DFT results

r2SCAN gives ZrNb2Rh5 in Pbam a wavelength (dip in reflectance) of 550 nm and a reflectance (dip in reflectance) of 56 %. r2SCAN gives Tb5Au2Bi in I4/mcm a states at the Fermi level of 0.80 per eV per atom. r2SCAN+rVV10 gives NaTl2RhCl6 in Fm-3m a mean electron mass of 0.79 electron masses. r2SCAN+rVV10 predicts that C6H6N10O10 in P21/c has an electron mass (along b) of 2.5 m_e.